At the MACE-MPA-0 (machine-learned potential) level, rhombohedral Al6C3P2 (space group R-3m, No. 166) shows a lowest zone-centre optic mode frequency (negative when imaginary) of 62.55 cm⁻¹.
According to r2SCAN+D3(BJ), Au5HCl4 (space group I4/mmm) has a lowest zone-centre optic mode frequency (negative when imaginary) of -476.1 cm⁻¹.
At the PET-OMat-S (machine-learned potential) level, YGa5N6 (space group C2/m) shows a lowest zone-centre optic mode frequency (negative when imaginary) of -104.8 cm⁻¹.
According to MACE-MPA-0 (machine-learned potential), Al2B3As5 (space group R3m) has a lowest zone-centre optic mode frequency (negative when imaginary) of 44.14 cm⁻¹.
According to MACE-MPA-0 (machine-learned potential), tetragonal W5Co3Pt2 (space group P4/mmm, No. 123) has a lowest zone-centre optic mode frequency (negative when imaginary) of 46.91 cm⁻¹.
According to PET-OMat-S (machine-learned potential), tetragonal WCrO6 (space group P4/mmm, No. 123) has a lowest zone-centre optic mode frequency (negative when imaginary) of -276.0 cm⁻¹.
According to PET-OMat-S (machine-learned potential), Na2HgO2 (space group I4/mmm) (+3.6% shear strain between [100] and [001]) has a lowest zone-centre optic mode frequency (negative when imaginary) of 113.5 cm⁻¹.
At the PET-OMat-S (machine-learned potential) level, orthorhombic Mn2CrCo (space group Pmm2, No. 25) shows a lowest zone-centre optic mode frequency (negative when imaginary) of 140.5 cm⁻¹.